compound  symmetry  method  exfoliation energy (E_exf) [meV/Å²]
AuInTe2  Ibam  r²SCAN+rVV10  21.3
Sc3Te4  R3m  vdW-DF3-opt2  20.9
FeSe3Ta  P21/m, #11  r²SCAN+rVV10  20.6
O3Sn2  P21/c, #14  vdW-DF3-opt2  20.7
Li4F3  R-3m  r²SCAN+rVV10  135.1
CrS3Si  R-3, #148  r²SCAN+rVV10  20.0
Ca2Cl6V  C2/m, #12  r²SCAN+U+rVV10  10.8
VOCl  Pmmn  r²SCAN+U+rVV10  14.7
In2Mg2Se5  P-3m1, #164  r²SCAN+rVV10  15.9